Compound; Case; Method; Remark; Result
Al(acac)(CH3) adsorbed on Al/Co-terminated CoAl(110); acac: acetylacetonate; rev-vdW-DF2; the program warned about an electronic state; "longest C-C bond length in the adsorbate 1.52 Å; length of the Al–O bond in the adsorbed state 1.88 Å; length of the longest C-O bond within the adsorbed species 1.46 Å"
adsorbed Ni(CH2CCH2) on the Ni-terminated (100) surface of δ-Ni2Si (axis convention b < a < c); -; rev-vdW-DF2; -; longest C-C bond length in the adsorbate 1.41 Å
CH3CH(CH3)CH(CH3)CH3(ads) on Ru(10-15); -; rev-vdW-DF2; -; longest C-C bond length in the adsorbate 1.55 Å
Ir(EtCp)(cod) adsorbed on Ir(111) precovered with 7.4 O per nm²; 1.61 nm² cell, cod: 1,5-cyclooctadiene; rev-vdW-DF2; includes a transfer of charge that depends on the cell, and is probably overstated; "longest C-C bond length in the adsorbate 1.54 Å; length of the longest Ir-C bond within the adsorbed species 2.30 Å"